Calculated properties

r2SCAN+D3(BJ)-ATM run on Ru3RhPt (P3m1) finished: DOS within ~0.4 eV of E_F = 1.041 states/eV per atom
HSE run on orthorhombic CaVO3 (Pnma), scandium-on-calcium substitution (Sc_Ca), 1/8 substitution finished: DOS within ~0.4 eV of E_F = 0.025 states/eV per atom, spin polarization near the Fermi level = 99.22 %, largest local spin magnetic moment μ_spin = 1.170 Bohr magnetons
r2SCAN+SOC run on Y5Bi4S (I4/m), neutral vacancy on the bismuth sublattice (V_Bi), supercell of 30 atoms finished: DOS within ~0.4 eV of E_F = 0.336 states/eV per atom
r²SCAN run on Mg2Rh5GaB2 (P4/mbm), indium-on-gallium substitution (In_Ga), 1/4 substitution finished: DOS within ~0.4 eV of E_F = 0.268 states/eV per atom
vdW-DF2 run on MnNi4 (C2/m) finished: DOS within ~0.4 eV of E_F = 1.766 states/eV per atom, spin polarization near the Fermi level = -20.80 %, largest local spin magnetic moment μ_spin = 1.658 Bohr magnetons; vs experiment: Ni0.8Mn0.2 (alloy): ordered moment 0.98 μB (for Mn, 96 K, in 20 kOe field, neutron diffuse scattering)
HSE run on ZrV6Mn2 (C2/m) finished: DOS within ~0.4 eV of E_F = 0.733 states/eV per atom
HSE12 run on TiRh7 (Fm-3m), neutral vacancy on the titanium sublattice (V_Ti), supercell of 32 atoms finished: DOS within ~0.4 eV of E_F = 0.680 states/eV per atom
DFT-LDA run on (010) SrPt2As2 surface (P21/c), film thickness 8.9 Å finished: DOS within ~0.4 eV of E_F = 0.473 states/eV per atom
HISS run on HfTiMoSi6 (P2), Ta substituting for Ti, 1 in 4 finished: DOS within ~0.4 eV of E_F = 0.205 states/eV per atom
GGA-PBEsol run on Mg4Rh7As6 (Im-3m), manganese-on-magnesium substitution (Mn_Mg), 1/8 substitution finished: DOS within ~0.4 eV of E_F = 0.363 states/eV per atom, spin polarization near the Fermi level = -2.29 %, total magnetization of the cell = 4.094 Bohr magnetons, largest local spin magnetic moment μ_spin = 4.052 Bohr magnetons
r²SCAN run on Sr3Fe2O7 (I4/mmm), C substituting for O (site 1 of 3), 1 in 28 finished: DOS within ~0.4 eV of E_F = 0.148 states/eV per atom, total magnetization of the cell = 29.22 Bohr magnetons, largest local spin magnetic moment μ_spin = 3.424 Bohr magnetons
r²SCAN run on orthorhombic MnNiGe, neutral vacancy on the manganese sublattice (V_Mn), supercell of 24 atoms finished: DOS within ~0.4 eV of E_F = 0.506 states/eV per atom, spin polarization near the Fermi level = -23.27 %, total magnetization of the cell = 23.79 Bohr magnetons, largest local spin magnetic moment μ_spin = 3.720 Bohr magnetons
r2SCAN+SOC run on Hf4Nb2Al3C3 (C2/c) finished: DOS within ~0.4 eV of E_F = 0.332 states/eV per atom
HSE06+D3(BJ) run on Hf2Se3Te (C2/m), neutral oxygen in an interstitial position (O_i), supercell of 24 atoms finished: DOS within ~0.4 eV of E_F = 0.016 states/eV per atom
GGA-PBEsol run on rutile RuO2, cadmium-on-ruthenium substitution (Cd_Ru), 25% Cd-doped (remark: doubtful: the average over energy may be far from the value at the Fermi level itself, and can even change the other way) finished: DOS within ~0.4 eV of E_F = 0.620 states/eV per atom
GGA-PBEsol run on SrRuAgP (P4/nmm), neutral vacancy on the ruthenium sublattice (V_Ru), supercell of 32 atoms finished: DOS within ~0.4 eV of E_F = 0.462 states/eV per atom